{"formula": "rutile GeO2 (P42/mnm) with Ti/(Ti+Ge) = 2.08% (7.5×10²⁰ cm⁻³)", "case": "neutral dopants in a periodic supercell, undoped r2SCAN lattice parameters, without SOC", "xc": "LAK on r²SCAN geometries", "remark": "not checked against measurements", "calculated mean energy of the Ti d level in the gap (above the valence band edge) [eV]": 2.90, "calculated bottom of the Ti d level in the gap (above the valence band edge) [eV]": 2.90, "calculated top of the Ti d level in the gap (above the valence band edge) [eV]": 2.90, "filling of the Ti d level in the gap [%]": 0.0, "share on Ti of the Ti d level in the gap [%]": 86}